With DFT-PBEsol, we obtain for HfO2 in the tetragonal P42/nmc structure with Ba replacing 3.12% of the cations, charge-balanced by vacancies on 1.56% of the O sites (polar-phase (001) in-plane lattice, ε∥ = -1%, this phase in its lowest-energy epitaxial orientation, single quasirandom Hf31BaO63 supercell) (remark: not checked against measurements; the tetragonal cell is distorted, and is tetragonal only on average) a mean optical permittivity of 5.15.
Calculations on one CH4 molecule in low-density SiO2 glass (at rest in the lowest-energy site of one cell, centered 3.25 Å from the nearest atom of the pristine glass, shortest contact H–O 2.67 Å) with r2SCAN+rVV10 (remark: the glass is a bond-switching model) yield a Bader charge of the molecule of 0.01 e, a longest bond length in the molecule of 1.095 Å, a largest displacement of an atom of the glass of 0.07 Å and a strain energy of the glass of 0.00 eV.
With hybrid DFT (HSE06), we obtain for interstitial Fe in beta-Si3N4 (P63/m) (charge +1, spin 3/2, about S6 symmetry, nucleus: Si with 4 N at 1.72 to 1.75 Å, 2.8 Å from the atom with the most spin, mean of 6 alike) a net spin on the atom (in its Voronoi cell) of -0.006 electrons, a net p spin on the atom (in its PAW sphere) of -0.001 electrons and a net d spin on the atom (in its PAW sphere) of -0.001 electrons.
Calculations on tetragonal (P42/nmc) ZrO2 with Ge on 6.25% of the cation sites and uncompensated vacancies on 1.56% of the O sites (stress-free, one quasi-random Zr30Ge2O63 cell) with DFT-PBEsol (remark: the same calculation in r2SCAN+rVV10 missed its lab check) yield an energy relative to the polar Pca21 phase of -13.6 meV per formula unit.
Calculations on tetragonal (P42/nmc) Hf0.5Zr0.5O2 with Ti on 12.5% of the cation sites (clamped to the polar phase's (001) plane at 0% biaxial strain, in its own lowest orientation, one quasi-random Hf14Zr14Ti4O64 cell) with r2SCAN+rVV10 (remark: the tetragonal cell is distorted, and is tetragonal only on average) yield a volume per cation site of 33.08 Å³ and a mean in-plane stress (positive if tensile) of -2.6 GPa.
With rev-vdW-DF2, we obtain for Al(CH3)2Cl on Al/Ir-terminated IrAl(110) (remark: this method missed its lab check on binding energies) a harmonic free energy of adsorption at 10 Pa (200 °C) of -0.49 eV, a harmonic free energy of adsorption at 10 Pa (300 °C) of -0.20 eV and a harmonic free energy of adsorption at 10 Pa (400 °C) of 0.08 eV.
Calculations on dissociative electron capture by gaseous AsH3 to give AsH2 + H⁻ with r2SCAN-D4//ωB97X-D3(BJ) (remark: not checked against measurements) yield a thermochemical threshold energy at 0 K of 2.38 eV.
Calculations on the CoClBr + Cl⁺ dissociation channel of the isolated, rearranged CoCl2Br⁺ ion with ωB97M-V//ωB97X-D3(BJ) (remark: not checked against measurements) yield a dissociation energy at 0 K of 4.56 eV.
With LC-ωPBE-D3(BJ)/SMD//B3LYP-D4 with no outer waters, we obtain for the aqueous-phase conversion of [Au(H2O)4]³⁺ to [Au(C2H8N2)(H2O)2]³⁺ by uptake of neutral C2H8N2 and loss of 2 H2O (ligand, in any protonation state: ethylenediamine) (remark: the same calculation in ωB97M-V/SMD missed its lab check; the method's mean absolute error on like measurements is 8.8 log units) a log10 of the binding constant at 25 °C of 50.0.
With hybrid DFT (HSE06), we obtain for tetragonal (P42/nmc) ZrO2 with N on 1.56% of the anion sites and F on 1.56% of the anion sites (stress-free, Zr32O62NF cell) (remark: not checked against measurements) a calculated band gap (counting any defect levels) of 5.21 eV.
With optB88-vdW//rev-vdW-DF2, we obtain for the (101) surface plane of platinum monosilicide (PtSi) (No. 62) (outer planes as cut: Pt/Pt/Pt2/Si at depths of 0.0/0.1/1.6/1.8 Å, axes: 5.7 × 3.6 × 6.0 Å) (remark: not checked against measurements) a work function of 4.85 eV. When PtSi (Pnma) is measured, the work function is 5.4 eV (approximate mid-value of reported values).
With HSE06 on r2SCAN geometries, we obtain for an In atom (neighbours O at 2.07, 2.08, 2.18, 2.27 and 2.29 Å; nearest metal In at 3.12 Å; 4.51 Å from the defect) at an O vacancy (charge +1; the missing O was bonded to 3 In; nearest metals In at 2.0 Å, In at 2.1 Å, In at 2.5 Å, Zn at 3.4 Å and Ga at 3.5 Å) in In-Ga-Zn oxide (amorphous, 2:3:1 metal atomic ratio) (remark: not checked against measurements; a learned potential made the glass; this method's Ga and In couplings were 30 to 70% too small in two measured radicals; the isotropic part lacks core polarization; this form is never the stable one in HSE06) an isotropic ¹¹⁵In hyperfine coupling of 149 MHz, a principal ¹¹⁵In hyperfine value (smallest in size) of 147 MHz, a principal ¹¹⁵In hyperfine value (middle in size) of 147 MHz and a principal ¹¹⁵In hyperfine value (largest in size) of 153 MHz.
Calculations on an In atom (bonded to 6 O; 3.97 Å from the defect) at an O vacancy holding one H (charge -1; as H on metal; the missing O was bonded to 2 In and 2 Ga; nearest metals Ga at 1.8 Å, Ga at 2.3 Å, In at 2.5 Å, Zn at 3.4 Å and In at 3.5 Å) in amorphous InGaZnO4 quenched at 270 K/ps with HSE06 on r2SCAN geometries (remark: such values missed their lab check, which had only other elements; a learned potential made the glass; the structure isn't a minimum in HSE06; it may ionize in a larger cell; metals trap two of the electrons, and in HSE06 such forms are almost never as stable as charge +1; includes a lasting rearrangement of the glass) yield a quadrupole coupling C_Q of ¹¹⁵In of 249 MHz.
Calculations on substitutional In on an Hf site near the amorphous HfO2/amorphous InGaZn4O7 interface (at a depth of 1.1 Å in amorphous HfO2 from interface 1, 7-fold coordinated by O) with hybrid DFT (HSE06) (remark: one site in one model) yield a net spin moment (charge state -1) of 0.00 μB, a length of the In atom's shortest bond, to O (charge state -1) of 2.076 Å and an intrinsic atomic orbital (IAO) charge of the In atom (charge state -1) of 1.14 e.
Calculations on a Ga atom (neighbours O at 1.84, 1.85, 1.89 and 1.91 Å; nearest metal Ga at 3.11 Å; 3.72 Å from the defect) at an O vacancy holding one H (charge 0; as H on metal; the missing O was bonded to 3 Ga; nearest metals Ga at 1.8 Å, Ga at 2.2 Å, Ga at 2.2 Å, Ga at 3.0 Å and Ga at 3.2 Å) in Ga2O3 (amorphous) with LAK on r2SCAN geometries (remark: a learned potential made the glass; this form is never the stable one in HSE06) yield a net s spin on the atom (in its PAW sphere) of 0.002 electrons, a net p spin on the atom (in its PAW sphere) of 0.000 electrons and a net d spin on the atom (in its PAW sphere) of 0.001 electrons.
With B2GP-PLYP-D3(BJ)//ωB97X-D3(BJ), we obtain for the gas-phase dissociative electron attachment e⁻ + HfMe(OMe) → Hf(OMe) + CH3⁻ (remark: not checked against measurements) a thermochemical threshold energy at 0 K of 2.97 eV.
With rev-vdW-DF2, we obtain for Ni(CO)4/NiSi(010), clean surface, Pnma setting (b shortest) (associative (non-dissociative) adsorption at 0.89 nm⁻²) (remark: not checked against measurements; may include a relaxation of the slab itself; partly dissociated, with a bond stretched by over 18%; the thin slab distorts; the surface is metastable, as it has a lower form; at best metastable, as a reacted form is lower in r2SCAN+rVV10) an adsorption energy (negative if bound) of -1.51 eV.
Calculations on H at an interstitial site (H_i) in cubic scandium(III) oxide (No. 206) with hybrid DFT (HSE06) yield a distance from the H atom to its nearest neighbour, O (charge +1) of 1.00 Å and a distance from the H atom to its nearest neighbour, Sc (charge -1) of 2.10 Å.
With hybrid DFT (HSE06), we obtain for Nb on Si's site in zinc-blende GeSi (F-43m) (ordered model, charge -1, 2 unpaired electrons) (remark: from a small supercell, whose images affect the defect strongly) a distance from Nb to Ge (the 4 nearest Ge) of 2.52 Å and a stretching force constant between Nb and Ge (the 4 nearest Ge) of 9.7 eV/Å².
With DFT (LDA), we obtain for non-polar orthorhombic (Pbcn) HfO2 with Y on 3.12% of the cation sites and Ta on 3.12% of the cation sites (stress-free, one quasi-random Hf30YTaO64 cell) (remark: not checked against measurements) a shortest edge of the pseudocubic cell of 4.890 Å, a middle edge of the pseudocubic cell of 5.151 Å and a longest edge of the pseudocubic cell of 5.645 Å.
Calculations on an O atom (neighbours Ga at 1.83 Å (which has 4 O), Ga at 2.02 Å (5 O), In at 2.29 Å (5 O), In at 2.49 Å (5 O); 2.78 Å from the defect) at an O vacancy holding two H (charge 0; as two H on metals; the missing O was bonded to 3 In; nearest metals In at 2.1 Å, In at 2.1 Å, In at 2.1 Å, Ga at 3.2 Å and Zn at 3.7 Å) in amorphous In-Ga-Zn oxide (In:Ga:Zn = 1:2:1) with HSE06 on r2SCAN geometries (remark: such values missed their lab check; a learned potential made the glass) yield a quadrupole coupling C_Q of ¹⁷O of -3.07 MHz and a field-gradient asymmetry η of 0.14.
With RPBE//r2SCAN+rVV10, we obtain for the removal of one surface atom as H2O(g) on amorphous HfO2 with 6.7 OH/nm² after adsorption of 0.8 HF/nm² (1.20 nm² slab cell) (remark: not checked against measurements; a rebuilt layer, which a real surface needn't reach; an upper bound; one patch of a glass that a learned potential made) a removal energy (at the easiest site found, with any ligands taken from the surface) of 0.37 eV.
Calculations on the reaction cyclo[CH2CH2CH2CH2CH2]* → cyclo[CH2CH2CH2CH2CH]* + H* on Al-terminated γ-TiAl(110) with RPBE//rev-vdW-DF2 (remark: not checked against measurements) yield a reaction energy (each species adsorbed separately) of 0.51 eV.
Calculations on a near-interfacial silicon vacancy in a SiO2/Si0.75Ge0.25 heterostructure ((001) orientation, Si0.75Ge0.25 strained in plane to match silicon) (3.3 Å from interface 2 on the Si0.75Ge0.25 side, at a site with 1 Ge and 3 Si nearest neighbours) with HISS (remark: one site in one model; the defect moves or rebonds away from this site; a nearby site is lower; a lower state of another sort isn't counted; not converged with the cell's size; the same calculation in HSE06 missed its lab check) yield a transition level above valence band of Si0.75Ge0.25 (+2/0) of 0.00 eV.